Simulation summary

Crystal	System	Theory	d(Ga–P) for the bond to the leaving group [Å]	Imaginary frequency (absolute value) [cm^-1]
second transition state of Ga-P bond breaking during aqueous etching of GaP with H3PO4 (modeled by the Ga(OH)2(H2O)-PH2 cluster)	no further explicit waters, etchant at 1 mol/L, a path on which the metal first binds the new group; at this point: 3 H transfers	B3LYP-D4/C-PCM	2.352	1140